Calculated properties

orthorhombic Sr2TaNO3 (Cmcm) by r²SCAN (remark: doubtful) → reciprocal of the direction-averaged inverse hole effective mass 0.497 m0
cubic LiZrRuP (F-43m) by LDA (VWN) → reciprocal of the direction-averaged inverse hole effective mass 0.656 m0
trigonal MgCdZnSe3 (P3m1) by r²SCAN → reciprocal of the direction-averaged inverse hole effective mass 0.381 m0
tetragonal HfSnS4 (I-4) by LDA (remark: doubtful: it relaxed to a cell whose proportions differ from the given one's by over 8%) → reciprocal of the direction-averaged inverse hole effective mass 0.850 m0
orthorhombic RbKLiTiOF5 (Imm2) by v2-sregTM → reciprocal of the direction-averaged inverse hole effective mass 3.441 m0
rhombohedral CsAg2YCl6 (R-3) by TM (remark: doubtful) → reciprocal of the direction-averaged inverse hole effective mass 3.237 m0
LiYS2 (P-3m1) by MS2 → reciprocal of the direction-averaged inverse hole effective mass 0.589 m0
rhombohedral CsLi2Sb (R-3m) by rMGGAC → reciprocal of the direction-averaged inverse hole effective mass 0.404 m0
Ba2CaS3 (Immm) by r²SCAN → reciprocal of the direction-averaged inverse hole effective mass 0.619 m0
Mg4HfGeO8 (F-43m) by revTPSS (remark: doubtful) → reciprocal of the direction-averaged inverse hole effective mass 2.742 m0
hexagonal BiTeF (P6_3mc) by PBEsol+SOC → reciprocal of the direction-averaged inverse hole effective mass 0.287 m0
monoclinic Ba4SiGeTe8 (Pm) by PBEsol → reciprocal of the direction-averaged inverse hole effective mass 0.256 m0, highest Γ-point phonon frequency of the simulation cell 353.4 cm⁻¹, mixing energy relative to Ba2SiTe4 and Ba2GeTe4 in the P21/m structure 0.672 meV/atom